| Formula | Space group | Method | Magnetic moment [μB per atom] |
|---|---|---|---|
| SrZr3CS5 | Pnma | DFT-r2SCAN | 0.00 |